Simulation summary

HISS gives a defect pair of a P-for-Si substitution and a C-on-Si antisite in 4H-SiC (kk configuration on Si sites, total magnetic moment 1 μ_B for q = 0 and 0 μ_B for q = -1) (remark: one charge is never the lowest (negative U); such barriers missed their lab check, and real ones can be far lower) a classical thermal barrier for electron capture from the 1D configuration-coordinate model, starting charge state 0 of 0.06 eV, a ΔEb for e⁻ capture (Marcus), initial charge state 0 of 0.07 eV and a Marcus barrier for hole capture in charge state -1 of 2.10 eV.

HISS gives a defect pair of H in an interstitial position and a F-for-N substitution in wurtzite GaN (spin-polarized, total moment 0 μB at charge state +3 and 1 μB at charge state +2) (remark: one charge is never the lowest (negative U); the pair isn't bound at some charges; one vibration describes it poorly; such barriers missed their lab check, and real ones can be far lower) a classical hole trapping barrier from configuration-coordinate potential energy curves, defect charge +2 before capture of 0.76 eV.